Simulation summary

compound & case & theory & remark & lattice thermal conductivity κ$_L$ at 300 K for a boundary mean free path of 20 nm [W m-1 K-1] & lattice thermal conductivity κ$_L$ at 300 K for a boundary mean free path of 100 nm [W m-1 K-1] & lattice thermal conductivity κ$_L$ at 300 K for a boundary mean free path of 1000 nm [W m-1 K-1] \\
\hline
4H-silicon carbide & Al-on-C substitution (Al$_\text{C}$), 4H polytype, C(h) site, q = -1, no phonon-carrier scattering, defect concentration 1×10²⁰ cm⁻³, directionally averaged & PBEsol (partly with r2SCAN force constants) + T-matrix and Boltzmann transport & the same calculation in r2SCAN missed its lab check on dopants that give free carriers; the defect's scattering is probably a little low; from a small supercell, whose images affect the defect strongly & 22.5 & 45.5 & 84.8 \\